Computed values

ZrO2:Ce (Pca2₁, Ce on 6.25% of cation sites), +3% biaxial strain relative to the polar phase's (001) plane, lowest-energy orientation for this phase, one Zr30Ce2O64 SQS cell
functional: r2SCAN+rVV10
remark: not checked against measurements
energy relative to the polar Pca21 film: -19.5 meV per formula unit

monoclinic (P21/c) ZrO2 with Y on 12.5% of the cation sites and compensating vacancies on 3.12% of the O sites, clamped to the polar phase's (001) plane at 0% biaxial strain, in its own lowest orientation, one quasi-random Zr28Y4O62 cell
functional: DFT (LDA)
remark: not checked against measurements; a more distorted form of the stress-free polar phase is lower
energy relative to the polar Pca21 film: -25.7 meV per formula unit

tetragonal (P42/nmc) ZrO2 with Sn on 6.25% of the cation sites, clamped to the polar phase's (001) plane at 0% biaxial strain, in its own lowest orientation, one quasi-random Zr30Sn2O64 cell
functional: DFT (LDA)
remark: the same calculation in r2SCAN+rVV10 missed its lab check
energy relative to the polar Pca21 film: 19.3 meV per formula unit

ZrO2 in the tetragonal P42/nmc structure with Nd replacing 6.25% of the cations, charge-balanced by vacancies on 1.56% of the O sites, 0% biaxial strain relative to the polar phase's (001) plane, lowest-energy orientation for this phase, one Zr30Nd2O63 SQS cell
functional: r2SCAN+rVV10
remark: this method missed its lab check
energy relative to the polar Pca21 film: 8.2 meV per formula unit

Pbcn-phase HfO2 with Sn substituting 6.25% of the cations, +2% biaxial strain relative to the polar phase's (001) plane, lowest-energy orientation for this phase, one Hf30Sn2O64 SQS cell
functional: DFT (r2SCAN)
remark: not checked against measurements
energy relative to the polar Pca21 film: 68.8 meV per formula unit

antipolar orthorhombic (Pbca) Hf0.5Zr0.5O2 with Mg on 3.12% of the cation sites and compensating vacancies on 1.56% of the O sites, clamped to the polar phase's (001) plane at +3% biaxial strain, in its own lowest orientation, one quasi-random Zr16Hf15MgO63 cell
functional: HSE06 on r2SCAN+rVV10 geometries
remark: not checked against measurements
energy relative to the polar Pca21 film: -13.3 meV per formula unit

polar orthorhombic (Pca21) HfO2 with La on 6.25% of the cation sites and Nb on 6.25% of the cation sites, clamped to the polar phase's (001) plane at +2% biaxial strain, in its own lowest orientation, one quasi-random Hf28La2Nb2O64 cell
functional: r2SCAN+rVV10
remark: not checked against measurements
energy relative to the polar Pca21 film: -11.3 meV per formula unit

N-doped tetragonal (P42/nmc) ZrO2 with N on 3.12% of anion sites and charge-compensating O vacancies on 1.56% of O sites, in-plane lattice fixed to that of the (001)-oriented polar phase under +2% biaxial strain, own lowest-energy orientation, Zr32O61N2 supercell
functional: DFT-PBEsol
remark: the same calculation in r2SCAN+rVV10 missed its lab check; the tetragonal cell is distorted, and is tetragonal only on average
energy relative to the polar Pca21 film: -27.9 meV per formula unit